Calculated properties

Compound & Space group & System & Method & Remark & Result \\
\hline
monoclinic HfO₂ & P2₁/c, #14 & indium–nitrogen defect pair (In_Hf–N_O), charge +1, spin 1/2, on the O site with 3 Hf at a mean 2.08 Å, about C1 symmetry, nucleus: N with 1 O at 1.39 Å and 2 Hf at 2.14 to 2.25 Å, part of the defect and with the most spin & hybrid DFT (HSE06) & - & ¹⁴N principal hyperfine coupling constant (smallest in magnitude) -6.12 MHz; intermediate-magnitude principal value of the ¹⁴N hyperfine tensor -8.47 MHz; largest-magnitude principal value of the ¹⁴N hyperfine tensor 114 MHz; core spin-polarisation contribution to the ¹⁴N Fermi contact term -40.4 MHz \\
amorphous WO3 & - & one He atom, at one cell's bottleneck, centred 3.65 Å from the nearest atom of the undisturbed glass, closest contact He to O 3.64 Å, at the transition state & r2SCAN+rVV10 & a learned potential made the glass; its cells are open ones, with large voids; the top is approximate, as no saddle converged & He Bader charge 0.00 e; maximum host-atom displacement 0.03 Å; strain energy stored in the glass 0.00 eV \\